How well do first-principles methods describe NaAl(SO4)2 (C2/m)?

Density: calculated: r²SCAN+rVV10 2.97 g/cm³; r2SCAN meta-GGA 2.88 g/cm³; HSE06 hybrid DFT 2.79 g/cm³ | measured: 2.85 g/cm³ (monoclinic)